Calculated properties

reaction Mo((CH3)3CN)2* + O* → Mo(CH3C(CH2)(CH3)N)((CH3)3CN)* + OH* on Mo(110)
functional: rev-vdW-DF2
remark: this method missed its lab check; a ligand is bound by another atom than usual
ΔE‡ from the separately adsorbed reactants: 1.35 eV

Ni(CO)2(ads) → Ni(CO)(ads) + CO(ads) on δ-Ni2Si(100) with Ni termination, axes b < a < c
functional: RPBE//rev-vdW-DF2
activation energy from the adsorbed reactant: 0.09 eV

amorphous In-Ga oxide (In:Ga = 3:1), O atom (bonded to 4 In; 2.66 Å from the defect) at an O vacancy holding one H (charge +1; as H on metal; the missing O was bonded to 3 In; nearest metals In at 2.0 Å, In at 2.1 Å, In at 2.2 Å, In at 3.7 Å and In at 3.7 Å)
functional: r2SCAN
remark: not checked against measurements; a learned potential made the glass; without the cell's charged background, about 0.2 eV higher per unit of positive charge; with the core hole its sign may differ
initial-state chemical shift of the O 1s binding energy from its mean in the defect-free film: 0.57 eV
change in the atom's initial-state O 1s binding energy on introducing the defect: 0.36 eV

oxygen vacancy in amorphous InGaZnO4 (cooling rate 270 K/ps), 168-atom sample no. 6
functional: HSE06 (relaxed in HSE06) + transition-state theory with r2SCAN prefactors
remark: a learned potential made the glass; not checked against measurements
activation energy for defect diffusion (charge +2, 100–400 °C): 1.23 eV
log10 of the Arrhenius prefactor of the diffusivity in cm²/s for charge +2 between 100 and 400 °C: -1.2

hydroxylated α-Al2O3(0001) (15.3 bridging OH/nm²), surface O atom (bonded to H and 2 Al, and to Zn of the adsorbate; donating 2 H bonds to O; level with the adsorbate-free surface's top heavy atom) beside intact adsorbed ZnEt2, coverage 0.73 per nm²
functional: HSE06 ΔSCF on r2SCAN+rVV10 geometries
remark: its lab check passed, but had no case like this
EB(O 1s) (adsorbate-free surface E_vac = 0, calibrated to one experimental line): 535.72 eV
O 1s BE shift from the substrate signal: 1.56 eV

MoOCl4 adsorbed on amorphous HfO2 with 6.7 OH per nm², coverage 0.84 per nm², intact
functional: ωB97M-V//r2SCAN+rVV10
remark: not checked against measurements; one small patch, and a learned potential made the glass; at best metastable, as a reacted form is lower in r2SCAN+rVV10; a bond of the surface opens
adsorption energy (negative if bound): -2.20 eV

short-circuited V(001)/BaTiO3(001)/V(001) capacitor with a tetragonal P4mm film, 16 cation planes thick, ending in TiO2 below and BaO above, bcc V strained to fit the film, abrupt single-domain model, polarized away from the top interface
functional: r2SCAN+rVV10
remark: not checked against measurements; the electrode is strained by up to 5.9%; carriers spilled into the film in r2SCAN+rVV10, so barriers and fields reflect a pinned band edge, not the interface
out-of-plane electric field Ez inside the film (negative if antiparallel to P): 1.1 MV/cm

reaction Ta(N(CH3)2)5(g) + 3/2 [AlI3]2(g) + 2 H2(g) → Al3Ta(s) + 5 CH3NCH2(g) + 9 HI(g)
functional: ωB97M(2) with measured sublimation enthalpies and rev-vdW-DF2's formation energy of the solid
remark: the same calculation in ωB97M-V missed its lab check
enthalpy of reaction at 298 K: 15.69 eV

rutile GeO2 (space group P42/mnm), oxygen divacancy (Va_O–Va_O), in its lowest form at each charge
functional: DD-r2SCAN
remark: not checked against measurements
(0/+) CTL above the VBM: 3.69 eV
∂(ε(+1/0) − E_VBM)/∂P: -16 meV/GPa
d[EC − ε(+1/0)]/dP: 68 meV/GPa

Al2O3/4H-SiC(0001) stack, O atom (bonded to 2 Al at 1.74 to 1.79 Å with an angle of 114°; 3.1 Å into the amorphous Al2O3 from the interface at the Si face (0001) of 4H-SiC) in a stack
functional: HSE06
remark: one small model of the interface
ground-state intrinsic atomic orbital charge q_IAO of O: -0.92 e

amorphous Ga-Zn oxide (Ga:Zn = 1:1), Ga atom (bonded to 5 O; 2.60 Å from the defect) at interstitial H (charge +1; as a hydroxyl; nearest metals Zn at 2.4 Å, Zn at 2.4 Å, Zn at 2.5 Å, Ga at 2.6 Å and Ga at 2.7 Å)
functional: HSE06 on r2SCAN geometries
remark: such values missed their lab check; a learned potential made the glass; includes a lasting rearrangement of the glass
⁷¹Ga QCC (C_Q): -17.4 MHz

TiN(100), bare before modification, with each of 2.8 N per nm² replaced by 3 Cl, removal of one surface atom as TiCl4(g), 0.71 nm² cell
functional: r2SCAN+rVV10
remark: not checked against measurements; a rebuilt layer, which a real surface needn't reach; an upper bound
energy required for removal at the least strongly held site found, any ligands being taken from the surface: 3.45 eV